First-principles data

According to r²SCAN+rVV10 and r²SCAN, LaGaSe2 (Cm) has a second-order elastic constant C46 of 1.4 GPa.